Computed values

Compound	Symmetry	Case	Method	Remark	Result	experiment
the reaction Mo(N(CH3)2)4* → Mo(CH3NCH2)(N(CH3)2)3* + H* on Si-terminated tetragonal MoSi2(112) precovered with 15.7 Si per nm²	-	1.65 nm² cell	harmonic transition-state theory on r²SCAN+rVV10//rev-vdW-DF2	the same calculation in rev-vdW-DF2 missed its lab check on clean surfaces' barriers; the surface itself rearranges; the layer rearranges into a lower form than its reference; an adsorbed state may be short-lived; the barrier may be too high, as the path starts above the reactants' lowest state; the search may have missed a lower arrangement of the layer; the layer is metastable; may be too fast, as any rise to the separated fragments isn't counted	decadic logarithm of the forward rate coefficient in s⁻¹ at 200 °C -0.4; decadic logarithm of the forward rate coefficient in s⁻¹ at 300 °C 1.9; decadic logarithm of the forward rate coefficient in s⁻¹ at 400 °C 3.6	-
dissociative attachment process e + ZrClBr2 → Br + ZrClBr⁻ in the gas phase	-	-	CCSD(T)//ωB97X-D3(BJ)	not checked against measurements; a ground state's spin is unsure	thermodynamic threshold energy at 0 K 2.97 eV	-
zinc-blende aluminium phosphide	-	-	r²SCAN + Boltzmann transport (3- and 4-phonon and isotope scattering)	only informally compared with measurements	κL at 200 K 192 W/m-K; κL at room temperature 106 W/m-K; κL at 400 K 72.7 W/m-K; κL at 600 K 43.6 W/m-K	thermal conductivity = 0.9 W/(cm K) (zincblende)
interstitial O in amorphous In-Ga-Zn-O with an In:Ga:Zn atomic ratio of 1:4:1	-	at a site where it rests at charge 0 as a peroxide ion, with O bonded to In at 2.17 Å, In at 2.23 Å, and O bonded to Ga at 1.93 Å, Ga at 2.02 Å	r²SCAN	a learned potential made the glass; not checked against measurements, and a related check on crystals missed; the RPA puts such levels lower in energy; one site in one model	(0/-2) transition level below the conduction band 0.90 eV	-
an isolated pair of neutral Zr and Lu atoms	-	lowest electronic state found, relative to the separate atoms	scalar-relativistic Hartree-Fock	not checked against measurements	interaction potential at an internuclear distance of 1.4 Å 40.64 eV; interaction potential at an internuclear distance of 1.5 Å 27.17 eV; interaction potential at an internuclear distance of 1.6 Å 18.20 eV; interaction potential at an internuclear distance of 1.8 Å 8.294 eV; interaction potential at an internuclear distance of 2 Å 3.845 eV; interaction potential at an internuclear distance of 2.2 Å 1.418 eV	-
monoclinic gallium(III) oxide	-	C-on-Ga substitution, tetrahedral Ga site, charge +1, C relaxed off the site, no free-carrier scattering, averaged over directions	HSE06 (partly with r²SCAN force constants) + T-matrix and Boltzmann transport	the same calculation in r2SCAN missed its lab check on dopants that give free carriers; the defect's scattering is probably a little low	kL (300 K, defect conc. 1e17 cm⁻³) 16.2 W/m-K; lattice thermal conductivity κL (300 K, 1e18 defects/cm³) 16.2 W/m-K; phonon thermal conductivity at room temperature and a defect density of 1 × 10¹⁹ cm⁻³ 15.8 W/m-K; kph (300 K, defect conc. 1e20 cm⁻³) 13.1 W/m-K; lattice thermal conductivity at room temperature for a defect concentration of 1 × 10²¹ cm⁻³ 7.17 W/m-K	-
wurtzite Al0.75Sc0.25N with P on 4.17% of the anion sites	-	stress-free, one quasi-random Al36Sc12P2N46 cell	LDA	the same calculation in r2SCAN+rVV10 missed its lab check	ε∞ (E ⊥ c) 5.44; ε∞,∥ 5.76	-
indium gallium zinc oxide	R3m	Ca-on-Zn substitution, ordered model, neutral, 1e20 defects/cm³, averaged over directions	r²SCAN + T-matrix and Boltzmann transport	this method missed its lab check; the real, disordered material conducts heat much less well; probably a little high, from the phonon mesh	lattice thermal conductivity reduction at room temperature 10 %; defect-induced thermal resistivity at room temperature 4.6 m K/kW	-
Mo(110)-(2×1)-O (0.5 ML, threefold hollow sites)	-	reaction H2 → H* + H* (on the surface's metal atoms), 1.12 nm² cell	r²SCAN+rVV10	this method missed its lab check on barriers	surface reaction barrier starting from the adsorbed state 0.01 eV; transition-state energy referenced to the reactants at infinite separation -0.10 eV	-
amorphous In-Ga-Zn oxide (In:Ga:Zn = 5:1:3)	-	O atom (bonded to 3 In; 2.89 Å from the defect) at an O vacancy holding two H (charge +2; as one H on metal and a hydroxyl; the missing O was bonded to 3 In and 1 Zn; nearest metals In at 2.1 Å, In at 2.1 Å, In at 2.6 Å, Zn at 2.7 Å and In at 3.6 Å)	r²SCAN	not checked against measurements; a learned potential made the glass; includes a lasting rearrangement of the glass; without the cell's charged background, about 0.2 eV higher per unit of positive charge; with the core hole its sign may differ	O 1s binding energy shift in the initial-state approximation, relative to the O mean in the pristine film -0.36 eV; initial-state chemical shift of the O 1s XPS binding energy from the same atom's defect-free value 0.01 eV	-
oxidative addition reaction Ru(CO)3 + H2 → RuH2(CO)3 in the gas phase	-	-	transition-state theory with Eckart tunneling on PW6B95-D3(BJ)//ωB97X-D3(BJ)	the same calculation in ωB97M-V missed its lab check on rates; in ωB97M-V at 300 °C it's limited by collisions, so only an upper bound; overstated, as the saddle lies below the reactants; may be far slower at low pressure	log10 k_HPL at 100 °C (k in cm³/molecule/s) -8.8; log10 k_HPL at 200 °C (k in cm³/molecule/s) -8.8; log10 k_HPL at 300 °C (k in cm³/molecule/s) -8.7; log10 k_HPL at 400 °C (k in cm³/molecule/s) -8.7	-
alpha-quartz SiO2	P3221	B on Si's site next to C on O's site, charge 0, spin 1/2, about C1 symmetry, nucleus: B with 2 O at 1.35 to 1.36 Å and 1 C at 1.55 Å, part of the defect, 1.55 Å from the atom with the most spin	HSE06	in a test radical the isotropic part was over 25% off the all-electron value	isotropic hyperfine parameter a for ¹¹B -33.9 MHz; b(¹¹B) (A∥ = a + 2b) 1.87 MHz	-
O-precovered Ru(0001) (θ = 0.25 ML, hcp hollows, 2×2 structure)	-	bis(ethylcyclopentadienyl)ruthenium adsorbed, 1.01 nm² cell, gas at 10 Pa	transition-state theory on r²SCAN+rVV10	not checked against measurements; crowded by its periodic images	log10 θeq of the intact molecule at 250 °C, neglecting reactions -0.2	-
the aqueous reaction CH3COOH + In(OH)2(AsH2)(H2O) → In(OH)2(OC(O)(CH3))(H2O) + AsH3	-	undissociated molecules at 1 mol/L in pure water, no explicit solvent	r²SCAN-D4/SMD//B3LYP-D4	checked against only a few measurements	ΔG_rxn at 25 °C 15.8 kJ mol⁻¹	-
bare (100) face of TiN	-	reaction [C2F3O2]* + MoO2Cl2 → Cl* + [C2F3O2]MoO2Cl* at a full inhibitor layer of CF3COOH (bound by CF3COOH → C2O2F3* + ½ H2; 5.6 per nm²), 1.78 nm² cell	rev-vdW-DF2//r²SCAN+rVV10	not checked against measurements; from a constrained structure, not a true saddle	transition-state energy referenced to the reactants at infinite separation 3.52 eV; surface reaction barrier starting from the adsorbed state 3.73 eV	-
gaseous NO	-	name: nitric oxide	B2GP-PLYP-D3(BJ)//ωB97X-D3(BJ)	not checked against measurements	ionization energy without geometry relaxation 9.69 eV; ionization energy (adiabatic) 9.34 eV; VDE (anion) 0.57 eV	-